r2SCAN+rVV10 gives NaCuBr4 (P21/c) an E_form of -0.75 eV/atom. r2SCAN+U gives orthorhombic Cl4CrLi (No. 74) an E_form of -1.61 eV/atom. r²SCAN gives orthorhombic InMg2Sc (No. 38) an E_form of -0.27 eV/atom. r2SCAN+rVV10 gives monoclinic BaCa5Te6 (No. 12) an E_form of -1.93 eV/atom.